First-principles data

formula, symmetry, case, theory, mean distance to the nearest neighbour [Å], distance between the film's outermost nuclei [Å], shortest distance between two atoms [Å]
V4AgTe8, F-43m, "(001) surface, 10.9 Å film", DFT-r2SCAN, 2.692, 9.094, 2.575
iron monoaluminide(010) surface, Imma, 8.0 Å film, DFT-r2SCAN, 2.476, 6.068, 2.401
HfZr2Co3, P-3m1, "(10-10) surface, 3.8 Å film", DFT-PBEsol, 2.413, 2.704, 2.292
Nb3Se4(0001) surface, P63/m, 8.6 Å film, DFT-r2SCAN, 2.550, 7.465, 2.447